Computed values

We ran PET-MAD (a learned potential, grain ang: 20, relaxed ang: 15) on a Σ5 (310) boundary in copper and found that its excess volume is 0.307 Å. When a (20-21) grain boundary in Ru with C in hole 1 is calculated with DFT (r2SCAN), the excess volume is 0.301 Å and the specific resistance is 0.5619 fΩ m².